Q: What does r²SCAN give for Al3Ga2(10-14) [R-3m]?
A: The γ_surf is 0.70 J/m2.